With HSE06 hybrid DFT, we obtain for Y$_6$FeBi$_2$ (P-62m) (on the lattice of Y6FeSb2) a N(E) within ~0.2 eV of E$_F$ of 0.537 states/eV per atom, a DOS spin polarization near E$_F$ of 54.64 % and a max. atomic spin moment m$_s$ of 2.858 μB.

Calculations on Hf$_2$PdSb$_3$ (P-4m2) with r2SCAN-L yield a N(E) within ~0.2 eV of E$_F$ of 0.488 states/eV per atom.

Calculations on Mn$_2$Fe$_3$Pt$_2$Ni (Pmm2) with DFT (PBEsol) (remark: not the ground state; doubtful) yield a total magnetic moment per atom of 1.88 Bohr magnetons per atom.

With PET-OMat-S (machine-learned potential), we obtain for Zr$_4$GaSiC$_2$ (P-6m2) (-1.2% biaxial strain in the (10-10) plane) an atomic volume of 16.4 Å^3/atom.

Calculations on Rb$_2$NiF$_5$ (P4/mmm) (spins alternating (110) planes) with DFT (PBEsol) yield a total magnetic moment per atom of 0.00 Bohr magnetons per atom.

Calculations on TiMo$_6$Cr (Cmmm) with optB88-vdW yield a computed E$_g$ of 0.00 eV.

With DFT (PBEsol), we obtain for LuIn$_4$ (P2$_1$/m) (remark: without LO-TO splitting) a highest phonon wavenumber at q = 0 (without LO–TO splitting) of 138 cm-1.

Calculations on RuFe2AlC (P4/mmm) (spins up-up-down) with DFT-LDA yield a computed E$_g$ of 0.00 eV.

Calculations on TiNi$_3$Au$_2$ (Cmmm) with HSE06 hybrid DFT yield an E$_f$ of -0.19 eV/atom.

Calculations on Gd$_6$Cu$_2$ZnAg$_3$ (I4mm) with DFT (PBEsol) yield a bulk modulus B$_0$ of 68 GPa.

Calculations on Ag8CuSn3 (P3m1) with HISS yield a computed E$_g$ of 0.00 eV.

With r2SCAN meta-GGA, we obtain for Ni$_3$In$_2$Bi (P6/mmm) (+2.25% biaxial strain in the (0001) plane, other dimensions held) an average nearest-neighbour interatomic distance of 2.686 angstrom, a min. Bi–1NN distance of 2.713 angstrom and a distance from Bi to its farthest first-shell neighbor of 2.713 angstrom.

Calculations on a two-dimensional (2D) nanosheet of W$_3$ZrS$_7$Se with HSE06 hybrid DFT (remark: doubtful: this k-mesh is coarse for a metal) yield a work function Φ of 6.03 eV.

Calculations on CaAs (Fm-3m) with r2SCAN meta-GGA yield a ρ of 3.532 g/cm³, an average nearest-neighbour interatomic distance of 3.001 angstrom, a lattice parameter a of 6.003 angstrom and a minimum nearest-neighbour distance for Ca of 3.001 angstrom.

With DFT (PBEsol), we obtain for La$_3$In$_3$ZrTe$_8$ (R-3m) an elastic constant C$_{44}$ of 26.18 GPa, a VRH Poisson's ratio of 0.209, a polycrystalline longitudinal sound velocity of 2.954 km s⁻¹, a polycrystalline shear wave velocity of 1.792 km s⁻¹ and an elastic Debye temperature θ$_D$ of 179.4 K.

Calculations on CuAlF$_4$ (P-43m) (at 2 GPa) with DFT (PBEsol) yield an atomic volume of 13.2 Å^3/atom.